formula; symmetry; case; method; remark; defect formation energy [eV]
3C-SiC; F-43m; neutral Si vacancy, 54-atom cell, C-rich; PBE+D3(BJ); doubtful: it includes the strain energy of another functional's geometry; 6.98